Computed values

We ran a mean-field microkinetic model on rev-vdW-DF2 (worse than guessing on published processes) on thermal ALD of W on W(110) from W(C6H6)2, then H2O (doses: 10 Pa for 2 s then 100 Pa for 10 s, with 5 s purges) (remark: this model missed its lab check; the model has no sink for the precursor's carbon, so any that stays limits growth; saturation is unsure, as dense layers rebuild the surface; self-limited growth, with solid WC favoured) and found that its net W growth per cycle at 400 °C is 0.45 atoms/nm².